compound	space group	system	theory	remark	electron work function [eV]
Sc$_{2}$NiGa (110) surface	P4/mmm, no. 123	thickness t = 6.8 Å	HSE	-	3.78
Mg2PdAl	P63/mmc	(0001) surface, 8.6 Å film	v2-sregTM	-	3.05
Ta$_{3}$W$_{2}$Mo$_{2}$ (010) surface	P$\bar{1}$, no. 2	thickness t = 17.9 Å	r2SCAN+SOC	doubtful: a label or description may not fit the structure that was computed	4.39
NbPtGe (11$\bar{2}$0) surface	P$\bar{6}$m2, no. 187	thickness t = 6.5 Å	r²SCAN	-	4.56